Simulation summary

Within r²SCAN with a full core hole, an O atom (of a hydroxyl; neighbours Ga at 1.89 Å (which has 5 O), Ga at 2.05 Å (5 O); H at 1.001 Å; 1.0 Å from the defect) at interstitial H (charge +1; as a hydroxyl; nearest metals Ga at 2.4 Å, Ga at 2.4 Å, Zn at 2.6 Å, Zn at 2.7 Å and In at 2.8 Å) in a-In–Ga–Zn–O with cation ratio In:Ga:Zn = 1:2:1 (remark: such values missed their lab check; a learned potential made the glass) is found to have a change in oxygen K-edge X-ray absorption onset energy from that of the same atom without the defect of 1.90 eV and a ΔE<sub>centroid</sub> (O K-edge XAS, relative to the same atom without the defect) of 1.09 eV.

An O atom (neighbours Zn at 1.88 Å (which has 4 O), Zn at 1.91 Å (4 O), Zn at 1.93 Å (4 O); 2.98 Å from the defect) at an O vacancy (charge 0; the missing O was bonded to 2 In, 1 Ga and 1 Zn; nearest metals In at 2.3 Å, In at 2.4 Å, Zn at 2.5 Å, Ga at 3.0 Å and Zn at 3.2 Å) in a-In–Ga–Zn–O with cation ratio In:Ga:Zn = 2:1:3 was studied in r²SCAN with a full core hole (remark: such values missed their lab check; a learned potential made the glass), where its change in oxygen K-edge X-ray absorption onset energy from that of the same atom without the defect equals -0.44 eV and its ΔE<sub>centroid</sub> (O K-edge XAS, relative to the same atom without the defect) equals -0.05 eV.

An O atom (neighbours Ga at 1.89 Å (which has 4 O), Ga at 1.91 Å (5 O), Ga at 1.98 Å (5 O), Zn at 2.12 Å (4 O); 3.74 Å from the defect) at an O vacancy (charge +2; the missing O was bonded to 2 Ga and 1 Zn; nearest metals Zn at 2.2 Å, Ga at 2.9 Å, Ga at 3.4 Å, Ga at 3.4 Å and Zn at 3.4 Å) in gallium zinc oxide (amorphous, 2 Ga per 1 Zn) was studied in LAK with a full core hole on r²SCAN geometries (remark: such values missed their lab check; a learned potential made the glass; includes a lasting rearrangement of the glass), where its change in oxygen K-edge X-ray absorption onset energy from that of the same atom without the defect equals -0.54 eV and its ΔE<sub>centroid</sub> (O K-edge XAS, relative to the same atom without the defect) equals 0.62 eV.

An O atom (neighbours In at 2.18 Å (which has 5 O), In at 2.26 Å (5 O), In at 2.31 Å (6 O), In at 2.35 Å (5 O); 2.15 Å from the defect) at an O vacancy (charge +2; the missing O was bonded to 2 In and 1 Zn; nearest metals Zn at 1.9 Å, In at 1.9 Å, In at 2.3 Å, In at 3.1 Å and In at 3.2 Å) in a-In–Ga–Zn–O with cation ratio In:Ga:Zn = 4:1:1 was studied in LAK with a full core hole on r²SCAN geometries (remark: such values missed their lab check; a learned potential made the glass), where its change in oxygen K-edge X-ray absorption onset energy from that of the same atom without the defect equals 0.01 eV and its ΔE<sub>centroid</sub> (O K-edge XAS, relative to the same atom without the defect) equals -0.32 eV.

Within LAK with a full core hole on r²SCAN geometries, an O atom (of a hydroxyl; neighbours In at 2.14 Å (which has 5 O), In at 2.20 Å (6 O); H at 0.977 Å; 0.98 Å from the defect) at interstitial H (charge +1; as a hydroxyl; nearest metals In at 2.6 Å, Ga at 2.7 Å, In at 2.7 Å, In at 3.3 Å and In at 3.4 Å) in a-In–Ga–Zn–O with cation ratio In:Ga:Zn = 10:1:1 (remark: such values missed their lab check; a learned potential made the glass; includes a lasting rearrangement of the glass) is found to have a change in oxygen K-edge X-ray absorption onset energy from that of the same atom without the defect of 1.43 eV and a ΔE<sub>centroid</sub> (O K-edge XAS, relative to the same atom without the defect) of 0.74 eV.

An O atom (neighbours Ga at 1.78 Å (which has 4 O), In at 1.98 Å (4 O); 3.89 Å from the defect) at an O vacancy (charge +2; the missing O was bonded to 3 In and 1 Zn; nearest metals In at 2.2 Å, In at 2.4 Å, In at 2.8 Å, In at 3.3 Å and Zn at 3.5 Å) in a-InGaZnO<sub>4</sub> (low density, 5.53 g/cc) was studied in LAK with a full core hole on r²SCAN geometries (remark: such values missed their lab check; a learned potential made the glass; includes a lasting rearrangement of the glass), where its change in oxygen K-edge X-ray absorption onset energy from that of the same atom without the defect equals -1.31 eV and its ΔE<sub>centroid</sub> (O K-edge XAS, relative to the same atom without the defect) equals -0.06 eV.

Within r²SCAN with half a core hole, an O atom (of a hydroxyl; neighbours Ga at 1.94 Å (which has 4 O), In at 2.29 Å (5 O), In at 2.35 Å (6 O); H at 0.978 Å; 0.98 Å from the defect) at interstitial H (charge +1; as a hydroxyl; nearest metals Ga at 2.4 Å, In at 2.6 Å, In at 2.7 Å, In at 3.4 Å and In at 3.6 Å) in indium gallium oxide (amorphous, 3 In per 1 Ga) (remark: such values missed their lab check; a learned potential made the glass) is found to have a change in oxygen K-edge X-ray absorption onset energy from that of the same atom without the defect of 2.43 eV and a ΔE<sub>centroid</sub> (O K-edge XAS, relative to the same atom without the defect) of 1.26 eV.

An O atom (of a hydroxyl; neighbours Zn at 1.97 Å (which has 4 O), Zn at 2.01 Å (4 O), Zn at 2.02 Å (4 O); H at 1.032 Å; 1.03 Å from the defect) at interstitial H (charge +1; as a hydroxyl; nearest metals Zn at 2.3 Å, Zn at 2.3 Å, Zn at 2.6 Å, Zn at 2.6 Å and Zn at 2.7 Å) in indium zinc oxide (amorphous, 1 In per 5 Zn) was studied in LAK with a full core hole on r²SCAN geometries (remark: such values missed their lab check; a learned potential made the glass), where its change in oxygen K-edge X-ray absorption onset energy from that of the same atom without the defect equals 2.13 eV and its ΔE<sub>centroid</sub> (O K-edge XAS, relative to the same atom without the defect) equals 1.49 eV.